Computed values

According to transition-state theory on HSE06-D3(BJ)//r²SCAN+rVV10, the reaction N-H* + Hf(OiPr)4 → N-Hf(OiPr)3* + iPrOH (Hf(OiPr)4 = tetraisopropoxohafnium) at a full inhibitor layer of acetylacetone (enol) (bound by Hacac + NH2* → C5H7O2* + NH3; 3.4 per nm²), less one molecule per cell, on amorphous Si3N4 film surface with NH2 and NH site densities of 4.3 and 4.3 nm⁻², respectively (1.16 nm² supercell, gas pressure 10 Pa) (remark: not checked against measurements; from a constrained structure, not a true saddle; its edge-sharing tetrahedra may be unusually reactive; one patch of a glass that a learned potential made; the slab has a lower form; with estimated vibrations) has a log10 of the reaction probability at 250 °C of -26.9. According to transition-state theory on HSE06-D3(BJ)//r²SCAN+rVV10, the reaction [C2H6N]* + HfCl4 → Cl* + [C2H6N]HfCl3* at a full inhibitor layer of (dimethylamino)trimethylsilane (bound by SiMe3(NMe2) → SiC3H9* + C2H6N*; 0.8 per nm²) on HfO2 (amorphous, bare surface) (1.19 nm² supercell, gas pressure 10 Pa) (remark: not checked against measurements; a higher saddle may lie on the way; an upper limit; one patch of a glass that a learned potential made; with estimated vibrations) has a log10 of the reaction probability at 250 °C of 0.0. According to transition-state theory on r²SCAN+rVV10, the reaction C2H5S* + H2O → EtSH + OH* at a full inhibitor layer of ethanethiol (bound by EtSH → C2H5S* + ½ H2; 6.3 per nm²) on pristine Ru(0001) (1.57 nm² supercell, gas pressure 10 Pa) (remark: this method missed its lab check on layers' densities and losses; no saddle was found) has a log10 of the reaction probability at 250 °C of -10.7. At the transition-state theory with Eckart tunneling on ωB97M-V//ωB97X-D3(BJ) level, the formation of Ti(N(CH3)2)I3 and SiH3I from TiI4 and SiH3N(CH3)2 by gas-phase ligand exchange (remark: not checked against measurements) shows a log10 of the reaction efficiency k/k_coll at 100 °C in the high-pressure limit of -14.2, a log10 of the reaction efficiency k/k_coll at 200 °C in the high-pressure limit of -12.5, a log10 of the reaction efficiency k/k_coll at 300 °C in the high-pressure limit of -11.4 and a log10 of the reaction efficiency k/k_coll at 400 °C in the high-pressure limit of -10.5. At the transition-state theory with Eckart tunneling on ωB97M-V//ωB97X-D3(BJ) level, the gas-phase reaction Hf(CH3O)3Cp + HOSiH2OSiH2OH → Hf(OSiH2OSiH2OH)(CH3O)2Cp + CH3OH (path: direct proton transfer from the second OH; second reactant: a molecular model of a pair of neighbouring silanols; surface modeled: silica) (remark: not checked against measurements; overstated, as the saddle lies below the reactants) shows a log10 of the reaction efficiency k/k_coll at 100 °C in the high-pressure limit of -1.8, a log10 of the reaction efficiency k/k_coll at 200 °C in the high-pressure limit of -3.4, a log10 of the reaction efficiency k/k_coll at 300 °C in the high-pressure limit of -4.3 and a log10 of the reaction efficiency k/k_coll at 400 °C in the high-pressure limit of -5.0. According to transition-state theory with Eckart tunneling on ωB97M-V//ωB97X-D3(BJ), the gas-phase protolysis SiH4 + HI → SiH3I + H2 (remark: this method missed its lab check on rates) has a log10 of the reaction efficiency k/k_coll at 100 °C in the high-pressure limit of -25.1, a log10 of the reaction efficiency k/k_coll at 200 °C in the high-pressure limit of -20.4, a log10 of the reaction efficiency k/k_coll at 300 °C in the high-pressure limit of -17.2 and a log10 of the reaction efficiency k/k_coll at 400 °C in the high-pressure limit of -15.0. At the transition-state theory with Eckart tunneling on ωB97M-V//ωB97X-D3(BJ) level, the gas-phase abstraction ScBr3 + SiH3 → ScBr2 + SiH3Br (remark: not checked against measurements; in ωB97M-V at 300 °C it's limited by the products' separation, so only an upper bound; overstated, as the saddle lies below the reactants) shows a log10 of the reaction efficiency k/k_coll at 100 °C in the high-pressure limit of -2.9, a log10 of the reaction efficiency k/k_coll at 200 °C in the high-pressure limit of -2.4, a log10 of the reaction efficiency k/k_coll at 300 °C in the high-pressure limit of -2.1 and a log10 of the reaction efficiency k/k_coll at 400 °C in the high-pressure limit of -2.0. According to transition-state theory with Eckart tunneling on ωB97M-V//ωB97X-D3(BJ), the gas-phase reaction Si(CH3)3(N(CH3)2) + cyclo[OSiH2OSiH2OSiH2] → Si(CH3)3(OSiH2OSiH2OSiH2N(CH3)2) (second reactant: a molecular model of a siloxane ring of three Si; surface modeled: silica) (remark: not checked against measurements) has a log10 of the reaction efficiency k/k_coll at 100 °C in the high-pressure limit of -20.5, a log10 of the reaction efficiency k/k_coll at 200 °C in the high-pressure limit of -17.7, a log10 of the reaction efficiency k/k_coll at 300 °C in the high-pressure limit of -15.8 and a log10 of the reaction efficiency k/k_coll at 400 °C in the high-pressure limit of -14.5. According to transition-state theory with Eckart tunneling on ωB97M-V//ωB97X-D3(BJ), the abstraction AlCl3(g) + CH3(g) → AlCl2(g) + CH3Cl(g) has a log10 of the reaction efficiency k/k_coll at 100 °C in the high-pressure limit of -22.1, a log10 of the reaction efficiency k/k_coll at 200 °C in the high-pressure limit of -18.2, a log10 of the reaction efficiency k/k_coll at 300 °C in the high-pressure limit of -15.6 and a log10 of the reaction efficiency k/k_coll at 400 °C in the high-pressure limit of -13.8. At the transition-state theory on optB88-vdW//r²SCAN+rVV10 level, the reaction MoOCl4 → MoOCl3* + Cl* at a full inhibitor layer of bis(dimethylamino)dimethylsilane (bound by SiMe2(NMe2)2 → SiC4H12N* + C2H6N*; 1.3 per nm²) on bare W(110) (1.48 nm² cell, gas at 10 Pa) (remark: not checked against measurements; from a constrained structure, not a true saddle; with estimated vibrations) shows a log10 of the reaction probability at 400 °C of 0.0. According to transition-state theory with Eckart tunneling on ωB97M-V//ωB97X-D3(BJ), the gas-phase reaction Si(CH3)3(NHSi(CH3)3) + cyclo[CH2SiH2CH2SiH2] → Si(CH3)3(CH2SiH2CH2SiH2NHSi(CH3)3) (second reactant: a molecular model of a carbosilane ring of two Si; surface modeled: a low-k organosilicate) (remark: not checked against measurements) has a log10 of the reaction efficiency k/k_coll at 100 °C in the high-pressure limit of -30.2, a log10 of the reaction efficiency k/k_coll at 200 °C in the high-pressure limit of -25.5, a log10 of the reaction efficiency k/k_coll at 300 °C in the high-pressure limit of -22.4 and a log10 of the reaction efficiency k/k_coll at 400 °C in the high-pressure limit of -20.2. According to transition-state theory with Eckart tunneling on ωB97M-V//ωB97X-D3(BJ), the gas-phase reaction HfCpCl3 + SiH3OH → Hf(OSiH3)Cl3 + CpH (second reactant: a molecular model of a lone silanol, in its smallest model; surface modeled: silica) (remark: not checked against measurements) has a log10 of the reaction efficiency k/k_coll at 100 °C in the high-pressure limit of -15.2, a log10 of the reaction efficiency k/k_coll at 200 °C in the high-pressure limit of -13.3, a log10 of the reaction efficiency k/k_coll at 300 °C in the high-pressure limit of -12.1 and a log10 of the reaction efficiency k/k_coll at 400 °C in the high-pressure limit of -11.1. According to transition-state theory on HSE06-D3(BJ)//r²SCAN+rVV10, the reaction O-H* + Mo(NtBu)2(NMe2)2 → O-Mo(NtBu)2(NMe2)* + HNMe2 (Mo(NtBu)2(NMe2)2 = bis(tert-butylimido)bis(dimethylamido)molybdenum) on a-Ta2O5 slab with 4.7 surface OH per nm² (1.27 nm² supercell, gas pressure 10 Pa) (remark: r2SCAN+rVV10 missed its lab check on sticking probabilities; a lower, reacted state exists; an upper limit; no saddle was found; one patch of a glass that a learned potential made; the slab has a lower form) has a log10 of the reaction probability at 250 °C of 0.0. At the transition-state theory with Eckart tunneling on ωB97M-V//ωB97X-D3(BJ) (ωB97X-V for some structures) level, the gas-phase reaction MoOCl4 + Si(NH2)(OSiH3)3 → Mo(OSi(OSiH3)3)(NH2)Cl4 (second reactant: a molecular model of an amino group on oxide; surface modeled: silicon oxynitride) (remark: not checked against measurements) shows a log10 of the reaction efficiency k/k_coll at 100 °C in the high-pressure limit of -19.8, a log10 of the reaction efficiency k/k_coll at 200 °C in the high-pressure limit of -17.3, a log10 of the reaction efficiency k/k_coll at 300 °C in the high-pressure limit of -15.7 and a log10 of the reaction efficiency k/k_coll at 400 °C in the high-pressure limit of -14.5. At the transition-state theory with Eckart tunneling on ωB97M-V//ωB97X-D3(BJ) level, the gas-phase reaction NH3 + cyclo[OSiH2OSiH2OSiH2] → NH2SiH2OSiH2OSiH2OH (second reactant: a molecular model of a siloxane ring of three Si; surface modeled: silica) (remark: not checked against measurements) shows a log10 of the reaction efficiency k/k_coll at 100 °C in the high-pressure limit of -20.2, a log10 of the reaction efficiency k/k_coll at 200 °C in the high-pressure limit of -16.7, a log10 of the reaction efficiency k/k_coll at 300 °C in the high-pressure limit of -14.4 and a log10 of the reaction efficiency k/k_coll at 400 °C in the high-pressure limit of -12.8. According to transition-state theory with Eckart tunneling on ωB97M-V//ωB97X-D3(BJ) (ωB97X-V for some structures), the homogeneous gas-phase protolytic reaction between MoF6 and HCOOH producing Mo(HCOO)F5 and HF (remark: this method missed its lab check on rates) has a log10 of the reaction efficiency k/k_coll at 100 °C in the high-pressure limit of -11.1, a log10 of the reaction efficiency k/k_coll at 200 °C in the high-pressure limit of -9.8, a log10 of the reaction efficiency k/k_coll at 300 °C in the high-pressure limit of -8.8 and a log10 of the reaction efficiency k/k_coll at 400 °C in the high-pressure limit of -8.2. According to transition-state theory on rev-vdW-DF2//r²SCAN+rVV10, the reaction [C2H3O2]* + Mo(NtBu)2(NMe2)2 → NMe2* + [C2H3O2]Mo(NtBu)2(NMe2)* (Mo(NtBu)2(NMe2)2 = bis(tert-butylimido)bis(dimethylamido)molybdenum) at a full inhibitor layer of acetic acid (bound by AcOH → C2H3O2* + ½ H2; 5.6 per nm²) on bare TiN(100) (1.78 nm² cell, gas at 10 Pa) (remark: not checked against measurements; from a constrained structure, not a true saddle; with estimated vibrations) has a log10 of the reaction probability at 250 °C of -47.5. At the transition-state theory with Eckart tunneling on ωB97M-V//ωB97X-D3(BJ) level, the gas-phase ligand exchange Ni(CH2CHCH2)Cp + AlCl3 → Ni(CH2CHCH2)Cl + AlCpCl2 (remark: not checked against measurements; in ωB97M-V at 300 °C it's limited by the products' separation, so only an upper bound; overstated, as the saddle lies below the reactants) shows a log10 of the reaction efficiency k/k_coll at 100 °C in the high-pressure limit of -11.7, a log10 of the reaction efficiency k/k_coll at 200 °C in the high-pressure limit of -8.8, a log10 of the reaction efficiency k/k_coll at 300 °C in the high-pressure limit of -7.0 and a log10 of the reaction efficiency k/k_coll at 400 °C in the high-pressure limit of -5.7. According to transition-state theory with Eckart tunneling on ωB97M-V//ωB97X-D3(BJ), the gas-phase reaction Si(CH3)3(N(CH3)2) + B(OH)(OSiH3)2 → Si(CH3)3(OB(OSiH3)2) + HN(CH3)2 (second reactant: a molecular model of boron's hydroxyl; surface modeled: silica) (remark: not checked against measurements; part of the path wasn't followed, so the barrier may be higher) has a log10 of the reaction efficiency k/k_coll at 100 °C in the high-pressure limit of -12.4, a log10 of the reaction efficiency k/k_coll at 200 °C in the high-pressure limit of -11.3, a log10 of the reaction efficiency k/k_coll at 300 °C in the high-pressure limit of -10.6 and a log10 of the reaction efficiency k/k_coll at 400 °C in the high-pressure limit of -10.0. At the transition-state theory with Eckart tunneling on ωB97M-V//ωB97X-D3(BJ) level, the gas-phase ligand exchange Rh(CH2CHCH2)3 + AlI3 → Rh(CH2CHCH2)2I + Al(CH2CHCH2)I2 (remark: not checked against measurements; overstated, as the saddle lies below the reactants) shows a log10 of the reaction efficiency k/k_coll at 100 °C in the high-pressure limit of -3.7, a log10 of the reaction efficiency k/k_coll at 200 °C in the high-pressure limit of -2.7, a log10 of the reaction efficiency k/k_coll at 300 °C in the high-pressure limit of -3.0 and a log10 of the reaction efficiency k/k_coll at 400 °C in the high-pressure limit of -3.6. According to transition-state theory with Eckart tunneling on ωB97M-V//ωB97X-D3(BJ), the gas-phase abstraction Ru(C6H6)(chd) + OH → Ru(cyclo[CH2CHCHCHCHCH])(C6H6) + H2O (chd: 1,3-cyclohexadiene) (remark: not checked against measurements; in ωB97M-V at 300 °C it's limited by collisions, so only an upper bound; part of the path wasn't followed, so the barrier may be higher; overstated, as the saddle lies below the reactants) has a log10 of the reaction efficiency k/k_coll at 100 °C in the high-pressure limit of 0.0, a log10 of the reaction efficiency k/k_coll at 200 °C in the high-pressure limit of 0.0, a log10 of the reaction efficiency k/k_coll at 300 °C in the high-pressure limit of -0.2 and a log10 of the reaction efficiency k/k_coll at 400 °C in the high-pressure limit of -0.5. At the transition-state theory with Eckart tunneling on ωB97M-V//ωB97X-D3(BJ) level, the gas-phase ligand exchange Cu(dmap)2 + AlH3 → CuH(dmap) + AlH2(dmap) (dmap: 1-dimethylamino-2-propoxide) (remark: not checked against measurements; in ωB97M-V at 300 °C it's limited by collisions, so only an upper bound; overstated, as the saddle lies below the reactants; the pair may be trapped as a complex) shows a log10 of the reaction efficiency k/k_coll at 100 °C in the high-pressure limit of 0.0, a log10 of the reaction efficiency k/k_coll at 200 °C in the high-pressure limit of 0.0, a log10 of the reaction efficiency k/k_coll at 300 °C in the high-pressure limit of 0.0 and a log10 of the reaction efficiency k/k_coll at 400 °C in the high-pressure limit of 0.0. At the transition-state theory on r²SCAN+rVV10 level, the reaction Mo(PhEt)2 → C16H19Mo* + H* (by C-H scission; Mo(PhEt)2 = bis(ethylbenzene)molybdenum) on pristine Pt(111) (1.07 nm² supercell, gas pressure 10 Pa) (remark: this method missed its lab check on sticking probabilities; a structure isn't fully relaxed; crowded by its periodic images; its electronic state is in doubt; with estimated vibrations) shows a log10 of the reaction probability at 250 °C of 0.0. According to transition-state theory with Eckart tunneling on ωB97M-V//ωB97X-D3(BJ), the gas-phase reaction of Ru(dmbd)(CO)2 with SiH2Cl2 yielding Ru(SiH2Cl)(dmbd)Cl(CO)2 via oxidative addition (dmbd: 2,3-dimethylbutadiene) (remark: this method missed its lab check on rates; part of the path wasn't followed, so the barrier may be higher; overstated, as the saddle lies below the reactants; may be far slower at low pressure) has a log10 of the reaction efficiency k/k_coll at 100 °C in the high-pressure limit of -6.0, a log10 of the reaction efficiency k/k_coll at 200 °C in the high-pressure limit of -6.2, a log10 of the reaction efficiency k/k_coll at 300 °C in the high-pressure limit of -6.3 and a log10 of the reaction efficiency k/k_coll at 400 °C in the high-pressure limit of -6.3.